Simulation summary

Crystal, Space group, System, Functional, Result
VS₂, P4₂/mnm, +1.12% [001]/[110] shear strain, r²SCAN, nearest-neighbor distance averaged over all atoms 2.289 Å; shortest center-to-vertex distance in the S coordination polyhedron 2.286 Å; longest center-to-vertex distance in the S coordination polyhedron 2.393 Å
ordered Ge₀.₅Si₃.₅C, Imm2, +1.5% [010]/[001] shear strain, r²SCAN, nearest-neighbor distance averaged over all atoms 2.081 Å; shortest center-to-vertex distance in the Ge coordination polyhedron 2.306 Å; longest center-to-vertex distance in the Ge coordination polyhedron 2.328 Å